1. NbKSe3 [R3m]: DFT-r2SCAN hole effective mass mh* harmonically averaged over directions 0.515 m_0
2. SnPF [P3m1]: DFT-PBE hole effective mass mh* harmonically averaged over directions 0.311 m_0
3. Zn2SeTe [Pm]: SCAN hole effective mass mh* harmonically averaged over directions 0.236 m_0
4. AlGaLu2O6 [R3]: DFT-PBEsol hole effective mass mh* harmonically averaged over directions 1.661 m_0, shear modulus (VRH average) 84.45 GPa, E_Hill 221.0 GPa, elastic constant C11 335.5 GPa, elastic constant C12 156.0 GPa, elastic constant C13 127.6 GPa
5. Al4PAs3 [Pmm2]: DFT-r2SCAN (remark: doubtful) hole effective mass mh* harmonically averaged over directions 0.292 m_0
6. SiO2 [C2/c], -1.5% biaxial strain in the (001) plane: DFT-PBEsol (remark: doubtful) hole effective mass mh* harmonically averaged over directions 6.668 m_0
7. Al3Ga3As2Sb4 [Cm], (100)-plane biaxial strain: -2.4%, cell clamped out of plane: DFT-PBEsol hole effective mass mh* harmonically averaged over directions 0.178 m_0, total energy per atom referenced to zero strain 15.18 meV/atom, ⟨σ∥⟩ (tension positive) -3.851 GPa
8. CaH2O2, nanosheet: DFT-r2SCAN hole effective mass mh* harmonically averaged over directions 1.351 m_0